Computed values

According to PET-OMat-S (machine-learned potential), epsilon-tantalum mononitride (P-62m, no. 189) ((0001)-plane biaxial strain: +1.6%) (remark: without LO-TO splitting) has a highest zone-center phonon of 621 cm⁻¹.
According to HSE06, W3S8O (Cmmm) (at 8 GPa) (remark: without LO-TO splitting) has a highest zone-center phonon of 592 cm⁻¹.
At the PBEsol level, ordered Mg0.4Zn0.6S (R3m, no. 160) (sheared by +1.12% between the [1-100] and [11-20] axes) (remark: without LO-TO splitting) shows a highest zone-center phonon of 393 cm⁻¹.
According to PBEsol, Br2 Cd1 Cl2 Cs2 (I4/mmm, no. 139) (remark: without LO-TO splitting) has a highest zone-center phonon of 212 cm⁻¹.
At the PBEsol level, Tl2In3P3S3 (Pm) (remark: without LO-TO splitting) shows a highest zone-center phonon of 345 cm⁻¹.
At the LDA level, ScZrRuIr intermetallic (F-43m, no. 216) (remark: without LO-TO splitting) shows a highest zone-center phonon of 266 cm⁻¹.
According to PBEsol, NbCd3 (Pm-3m) (remark: without LO-TO splitting) has a highest zone-center phonon of 191 cm⁻¹.
At the HSE06+D3 level, methane (CH4) (C2/c, no. 15) (pressure: 8 GPa) (remark: without LO-TO splitting) shows a highest zone-center phonon of 3268 cm⁻¹.
At the PBEsol level, ordered Mg0.75Zn0.25O (R-3m, no. 166) (uniaxially strained by -1.6% along [1-100]) (remark: without LO-TO splitting) shows a highest zone-center phonon of 657 cm⁻¹.
According to r2SCAN, Ag2NiO2 (R-3m) (remark: without LO-TO splitting) has a highest zone-center phonon of 469 cm⁻¹.
At the PET-MAD-S 1.6+D3(BJ) (machine-learned potential) level, Ba4 Ge3 O10 (I4/mmm, no. 139) (uniaxially strained by +0.75% along [110]) (remark: without LO-TO splitting) shows a highest zone-center phonon of 621 cm⁻¹.
At the PBEsol level, Ni3Sn intermetallic (I4/mmm, no. 139) ((110)-plane biaxial strain: -2%) (remark: without LO-TO splitting) shows a highest zone-center phonon of 273 cm⁻¹.
According to HSE06, barium silver copper arsenide (Ba2AgCuAs2) (P-6m2, no. 187) (remark: without LO-TO splitting) has a highest zone-center phonon of 182 cm⁻¹.
According to SevenNet-l3i5+D3(BJ) (machine-learned potential), potassium tantalum bismuth oxide (K2TaBiO6) (Fm-3m, no. 225) (remark: without LO-TO splitting) has a highest zone-center phonon of 837 cm⁻¹.
According to AM05, Sr2Au (Cmce) (on the lattice of Ba2Au) (remark: doubtful: it relaxed to a cell whose proportions differ from the given one's by over 8%; without LO-TO splitting) has a highest zone-center phonon of 107 cm⁻¹.
According to PBEsol, Mg4CdZnS6 (P2/m) (remark: without LO-TO splitting) has a highest zone-center phonon of 372 cm⁻¹.